First-principles data

Formula; Case; Method; Remark; Result
the reaction N2O* → N2* + O* on Ru(0001) precovered with 1.9 (Cp) per nm²; 1.59 nm² cell; harmonic transition-state theory on rev-vdW-DF2; this method missed its lab check on clean surfaces' barriers; "log10 of the forward rate coefficient in s⁻¹ at 200 °C 11.9; log10 of the forward rate coefficient in s⁻¹ at 300 °C 12.2; log10 of the forward rate coefficient in s⁻¹ at 400 °C 12.3; base-10 logarithm of the per-site reverse rate constant in s⁻¹ at 300 °C and unit coverages -11.4; log₁₀ of the reaction probability per gas-surface collision at 300 °C, without blocking by the layer 0.0"
reaction Ru(tmm)(CO)3* → Ru(CO)3* + tmm* on Al-terminated RuAl(100) precovered with 16.1 H per nm²; 1.61 nm² cell, tmm: trimethylenemethane; harmonic transition-state theory on optB88-vdW//rev-vdW-DF2; "the same calculation in rev-vdW-DF2 missed its lab check on clean surfaces' barriers; DFT didn't follow the whole path; may be too fast, as any rise to the separated fragments isn't counted"; "log10 of the forward rate coefficient in s⁻¹ at 200 °C 13.0; log10 of the forward rate coefficient in s⁻¹ at 300 °C 13.1; log10 of the forward rate coefficient in s⁻¹ at 400 °C 13.1; log₁₀ of the reaction probability per gas-surface collision at 300 °C, without blocking by the layer 0.0"
the reaction MoOF4* → MoF4* + O* on Mo(110) precovered with 10.7 Si per nm²; 1.12 nm² cell; harmonic transition-state theory on RPBE//rev-vdW-DF2; "the path may rise further; only an estimate, as no saddle converged; may be too fast, as any rise to the separated fragments isn't counted; further bonds break past the saddle"; "log10 of the forward rate coefficient in s⁻¹ at 200 °C 8.4; log10 of the forward rate coefficient in s⁻¹ at 300 °C 9.0; log10 of the forward rate coefficient in s⁻¹ at 400 °C 9.5; log10 of the reactive sticking coefficient at 300 °C -5.0"
dissociation of Ir(acac)3* into Ir(acac)2* and acac* on Ir(111) with 23.0 preadsorbed B atoms per nm²; 1.61 nm² cell, acac: acetylacetonate; harmonic transition-state theory on rev-vdW-DF2; "this method missed its lab check on clean surfaces' barriers; the layer has a lower arrangement that the search missed; the search may have missed a lower arrangement of the layer; the path may rise further; only an estimate, as no saddle converged; may be too fast, as any rise to the separated fragments isn't counted"; "log10 of the forward rate coefficient in s⁻¹ at 200 °C -4.8; log10 of the forward rate coefficient in s⁻¹ at 300 °C -1.8; log10 of the forward rate coefficient in s⁻¹ at 400 °C 0.3; log10 of the reactive sticking coefficient at 300 °C -4.9"
the reaction RuF5* → RuF4* + F* on Ru/Si-terminated CsCl-type RuSi(110) precovered with 10.3 H per nm²; 0.97 nm² cell; harmonic transition-state theory on rev-vdW-DF2; "this method missed its lab check on clean surfaces' barriers; the layer rearranges into a higher form than its reference, and a lower one may exist; it may split as it lands; the barrier may be far too high, as the path may not begin at the reactant's lowest pose; the barrier may be far too high, as the top wasn't joined to the reactant; no saddle, as the path falls straight to the products; may be too fast, as any rise to the separated fragments isn't counted"; "log10 of the forward rate coefficient in s⁻¹ at 200 °C 7.4; log10 of the forward rate coefficient in s⁻¹ at 300 °C 8.1; log10 of the forward rate coefficient in s⁻¹ at 400 °C 8.5"
reaction Me-amd* → CH3NC(CH3)NCH2* + H* on Al/Cu-terminated η2-CuAl(001) (axes b < c < a); Me-amd: N,N'-dimethylacetamidinate; harmonic transition-state theory on optB88-vdW//rev-vdW-DF2; the same calculation in rev-vdW-DF2 missed its lab check on barriers; "log10 of the forward rate coefficient in s⁻¹ at 200 °C -4.2; log10 of the forward rate coefficient in s⁻¹ at 300 °C -1.2; log10 of the forward rate coefficient in s⁻¹ at 400 °C 0.8; base-10 logarithm of the per-site reverse rate constant in s⁻¹ at 300 °C and unit coverages -1.3"
Si3H8* → SiH3SiHSiH3* + H* on Ni/Si-terminated NiSi(111) with 0.6 iPr-dad per nm²; 1.54 nm² cell, iPr-dad: 1,4-diisopropyl-1,4-diazabutadiene; harmonic transition-state theory on rev-vdW-DF2; "this method missed its lab check on clean surfaces' barriers; an adsorbed state may be short-lived; getting through the layer probably has a higher barrier; no saddle, as the path falls straight to the products"; "log10 of the forward rate coefficient in s⁻¹ at 200 °C 13.0; log10 of the forward rate coefficient in s⁻¹ at 300 °C 13.0; log10 of the forward rate coefficient in s⁻¹ at 400 °C 12.9"
adsorbate reaction NH* + O* ⟶ OH* + N* on the (100) surface of rhodium; -; harmonic transition-state theory on RPBE//rev-vdW-DF2; -; "log₁₀(k1/s⁻¹), forward step, per site with θ = 1 for each adsorbed reactant, T = 200 °C 3.0; log₁₀(k1/s⁻¹), forward step, per site with θ = 1 for each adsorbed reactant, T = 300 °C 4.6; log₁₀(k1/s⁻¹), forward step, per site with θ = 1 for each adsorbed reactant, T = 400 °C 5.7; base-10 logarithm of the per-site reverse rate constant in s⁻¹ at 300 °C and unit coverages 4.8"